First-principles data

With HSE12s, we obtain for an Ir-on-Pt substitution (site 2 of 3) in Fe2 Ni3 Pt5 (P4/mmm) (with 20% iridium) a D(E) averaged from about 0.4 eV below to about 0.4 eV above EF of 0.305 states/eV per atom, a spin polarisation of the electronic states near the Fermi level of -26.87 %, a net magnetic moment of the simulation cell (spin only) of 13.12 μ_B and a maximum site-projected spin moment of 3.619 μ_B. Calculations on the (0001) surface plane of Cu1 Ni2 Sn4 (R-3m) (8.6 Å thick layer) with DFT-LDA (remark: doubtful: it includes the strain energy of another functional's geometry) yield a surface energy γ of 1.04 J/m^2. Calculations on a Mn-on-Ag substitution (site 1 of 2) in Ag2 Be1 Se4 Si1 (I-4) (with 25% manganese) with r2SCANh (remark: doubtful: the moment doesn't fit the electron count, so bands are partly filled on this k-mesh) yield a calculated maximum bandgap in the neighbourhood of the Fermi energy of 1.828 eV, a calculated E_LUMO − E_HOMO of 0.000 eV, a net magnetic moment of the simulation cell (spin only) of 4.25 μ_B and a maximum site-projected spin moment of 4.228 μ_B. With DFT (PBEsol), we obtain for a Co-on-Ni substitution (next to 11 Ni and 1 P) in Ni8 P1 (I4/mmm) (on 1 of 24 sublattice sites) a substitution energy of 0.15 eV. With DFT-LDA, we obtain for a neutral Al interstitial in Y2NiAl8 (P4/mmm) (33-atom cell) a D(E) averaged from about 0.4 eV below to about 0.4 eV above EF of 0.382 states/eV per atom. With BEEF-vdW, we obtain for the (100) surface plane of Au2 Bi1 Cu2 Sn1 (I4mm) (8.4 Å thick layer) (remark: doubtful: it includes the strain energy of another functional's geometry) a surface energy γ of 0.67 J/m^2. With OFR2, we obtain for a Pd-on-Ni substitution (site 1 of 3) in Ni7 Ta1 (P-6m2) (on 1 of 21 sublattice sites) (remark: doubtful: it includes the strain energy of another functional's geometry) a substitution energy of -0.08 eV. Calculations on the (10-10) surface of Nb2RuCo3 (P63/mmc) (4.1 Å film) with PET-OMat-S (machine-learned potential) yield a surface energy γ of 2.51 J/m^2. With r2SCAN+SOC, we obtain for the (101) surface plane of Al3 Co1 Ru2 (P4/mmm) (8.4 Å thick layer) (remark: doubtful) a D(E) averaged from about 0.2 eV below to about 0.2 eV above EF of 0.578 states/eV per atom. Calculations on a neutral Ir vacancy in Cu3 Ir2 Mo3 (R32) (32 atoms per supercell) with HSE06 hybrid DFT yield a D(E) averaged from about 0.4 eV below to about 0.4 eV above EF of 0.530 states/eV per atom. With r2SCAN meta-GGA, we obtain for a (0001) film of Ta5Mo2 (about 13 Å thick ({111} on the underlying cubic axes), with V for the outermost Ta) (remark: doubtful) a vacuum work function of 3.72 eV. Calculations on the (010) surface of HfZr2MoC4 (C2/m) (4.8 Å film) with v2-sregTM yield a vacuum work function of 3.68 eV. Calculations on a S-on-P substitution (site 2 of 3) in Al7 As1 P3 Sb3 (R3m) (on 1 of 9 sublattice sites) with WC (remark: doubtful: it includes the strain energy of another functional's geometry) yield a substitution energy of 0.18 eV. Calculations on a neutral Pt vacancy (next to 6 Pt, 1 Sc and 7 Y) in Pt6 Sc1 Y5 (C2/m) (24 atoms per supercell, pure elements as reference) with DFT (PBEsol) yield a formation energy E_f of 2.05 eV. Calculations on the (100) surface plane of Al1 In8 (I4/mmm) (20.3 Å thick layer) with DFT-LDA (remark: doubtful: it includes the strain energy of another functional's geometry) yield a surface energy γ of 0.56 J/m^2. Calculations on the (100) surface plane of C2 N2 Nb3 Ti1 (I4/mmm) (4.4 Å thick layer) with DFT (PBEsol) yield a D(E) averaged from about 0.2 eV below to about 0.2 eV above EF of 0.603 states/eV per atom. Calculations on the (0001) surface plane of Al4 Ir2 Mn1 (R-3m) (20.1 Å thick layer) with PBEsol+DMFT yield a largest persistent d-electron local moment in the paramagnet of 3.141 μ_B and a largest instantaneous d-electron local moment of 3.353 μ_B. Calculations on Br1 H1 Hf1 Se1 (R3m) with BEEF-vdW yield a directionally averaged hole effective mass (harmonic mean) of 0.733 m_e. Calculations on the (0001) surface plane of Au2 Mg4 Pd1 (R-3m) (14.6 Å thick layer) with HSE06 hybrid DFT yield a D(E) averaged from about 0.2 eV below to about 0.2 eV above EF of 0.321 states/eV per atom. Calculations on a Nb-on-La substitution in Cu2 La2 O5 (Pbam) (on 1 of 8 sublattice sites) with TM yield a D(E) averaged from about 0.4 eV below to about 0.4 eV above EF of 0.221 states/eV per atom. Calculations on a neutral O vacancy in A-site-ordered perovskite YV4Cu3O12 (40 atoms per supercell) with DFT (PBEsol) yield a D(E) averaged from about 0.4 eV below to about 0.4 eV above EF of 0.426 states/eV per atom, a spin polarisation of the electronic states near the Fermi level of 48.21 %, a net magnetic moment of the simulation cell (spin only) of 5.365 μ_B and a maximum site-projected spin moment of 0.797 μ_B. In experiments on bulk La1 Sb1 (NaCl type, Fm-3m), the band gap is 0 eV (a metal, no gap). With r2SCAN+rVV10, we obtain for the (110) surface plane of La1 Sb1 (P4/mmm) (14.6 Å thick layer) a calculated energy band gap of 0.00 eV. Calculations on an In-on-Pd substitution (next to 6 Pd and 8 Sc) in Pd3 Rh1 Sc4 (P4/mmm) (on 1 of 12 sublattice sites) with TASK yield a D(E) averaged from about 0.4 eV below to about 0.4 eV above EF of 0.567 states/eV per atom. Calculations on an Au-on-Hg substitution in ordered Mg0.5Cd0.25Hg0.25Se (I-42m) (on 1 of 4 sublattice sites) with AM05 (remark: doubtful) yield a net magnetic moment of the simulation cell (spin only) of 0.334 μ_B and a maximum site-projected spin moment of 0.082 μ_B. Calculations on the (001) surface plane of Mn (Cmcm) (13.1 Å thick layer) with DFT (PBEsol) (remark: doubtful) yield a D(E) averaged from about 0.2 eV below to about 0.2 eV above EF of 1.379 states/eV per atom. With r2SCAN meta-GGA, we obtain for a neutral Ge vacancy in NaGeCl3 (R3c) (30-atom cell, from the pure elements) a formation energy E_f of 1.05 eV. Calculations on a vanadium-on-Sn substitution in Ba1 Cu2 Se4 Sn1 (Ama2) (on 1 of 4 sublattice sites) with MACE-MPA-0 (machine-learned potential) yield a substitution energy of -0.40 eV. With vdW-DF3-opt2, we obtain for the (110) surface plane of Cr4 Ni1 V5 (P4/mmm) (8.2 Å thick layer) a vacuum work function of 4.97 eV. Calculations on Ir4 Ru5 (I4/mmm) with PET-OMat-S (machine-learned potential) yield a VRH shear modulus G of 209.9 GPa, a VRH-averaged elastic modulus E of 515.8 GPa, an elastic stiffness c11 of 630.2 GPa, an elastic stiffness c12 of 106.2 GPa, an elastic stiffness c13 of 215.9 GPa and an elastic stiffness c33 of 517.0 GPa. With SCAN, we obtain for the (100) surface plane of Mg2 O3 Zn1 (Cmc21) (14.7 Å thick layer) an ionization energy of 5.69 eV. With PBEsol+D3, we obtain for the (010) surface of La2OS2 (Cmc21) (7.6 Å film) (remark: doubtful: it includes the strain energy of another functional's geometry) a surface energy γ of 1.09 J/m^2. With MACE-MPA-0 (machine-learned potential), we obtain for MgPt4Ni2Pd2 (Imm2) an E_form of -0.22 eV per atom.